Calculated properties

crystal, case, functional, remark, result
"amorphous mixed oxide of indium, gallium and zinc in the atomic proportions 1:3:2", "Ga atom (bonded to 4 O; 3.94 Å from the defect) at interstitial H (charge -1; as H on metal; nearest metals Ga at 1.5 Å, Zn at 2.6 Å, Ga at 3.0 Å, Ga at 3.0 Å and Ga at 3.1 Å)", LAK on r2SCAN geometries, such values missed their lab check; a learned potential made the glass; usually not the lowest form at this charge, nuclear quadrupole coupling constant C_Q of ⁷¹Ga -19.8 MHz
InGaZnO4 in the amorphous phase, "Ga atom (bonded to 4 O; 3.95 Å from the defect) at an O vacancy (charge 0; the missing O was bonded to 3 In and 1 Zn; nearest metals Zn at 1.6 Å, In at 2.0 Å, In at 2.3 Å, In at 2.5 Å and Zn at 3.0 Å)", r2SCAN meta-GGA, such values missed their lab check; a learned potential made the glass, nuclear quadrupole coupling constant C_Q of ⁷¹Ga 11.9 MHz; asymmetry ηQ of the quadrupole coupling tensor 0.43
amorphous Ga-Zn oxide (Ga:Zn = 2:1), "Ga atom (bonded to 4 O; 2.91 Å from the defect) at an O vacancy holding one H (charge -1; as H on metal; the missing O was bonded to 2 Ga and 2 Zn; nearest metals Ga at 1.1 Å, Ga at 1.7 Å, Zn at 2.5 Å, Ga at 3.2 Å and Zn at 3.4 Å)", LAK on r2SCAN geometries, "such values missed their lab check; a learned potential made the glass; metals trap two of the electrons, and in HSE06 such forms are almost never as stable as charge +1; includes a lasting rearrangement of the glass", nuclear quadrupole coupling constant C_Q of ⁷¹Ga -10.4 MHz
Ga2O3 in the amorphous phase, "Ga atom (bonded to 6 O; 2.88 Å from the defect) at interstitial H (charge -1; as a hydroxyl; nearest metals Ga at 2.4 Å, Ga at 2.7 Å, Ga at 2.8 Å, Ga at 2.9 Å and Ga at 3.1 Å)", LAK on r2SCAN geometries, "such values missed their lab check; a learned potential made the glass; metals trap two of the electrons, and in HSE06 such forms are almost never as stable as charge +1", nuclear quadrupole coupling constant C_Q of ⁷¹Ga 6.0 MHz